Compound	Space group	Case	Functional	Remark	Result
beryllium copper tin telluride BeCu2SnTe4	I-4	-2.4% uniaxial strain along [100]	HSE06 hybrid DFT	-	volume 27.0 Å³ per atom
barium indium zinc germanide BaInZn2Ge	Imm2	-	r²SCAN+D3(BJ)	doubtful: it includes the strain energy of another functional's geometry	formation energy -0.41 eV per atom
cesium yttrium indium iodide CsYIn2I6	R3	-	r²SCAN+SOC	-	volume 49.7 Å³ per atom
Zr4V4Al3Ga intermetallic	Amm2	-	r2SCAN meta-GGA	without LO-TO splitting	highest zone-center phonon frequency 366 cm⁻¹
SnPtO4	Cmmm	-	MACE-MPA-0 (machine-learned potential)	-	lowest optical phonon at the zone centre (negative if imaginary) 46.92 cm⁻¹
palladium phosphide Pd2P	Fm-3m	on the lattice of Cu2P	TPSS	-	density of states within about 0.2 eV of the Fermi level 0.605 states/eV per atom; mean Fermi velocity 6.243 10⁵ m/s
scandium yttrium nitride Sc4Y3N7	Immm	-	DFT (PBEsol)	without LO-TO splitting	highest zone-center phonon frequency 615 cm⁻¹
SnPb3S3Se	Cm	-	DFT (PBEsol)	-	mean distance from Pb to its 6 nearest neighbours 2.973 Å; mean distance from Sn to its 6 nearest neighbours 2.904 Å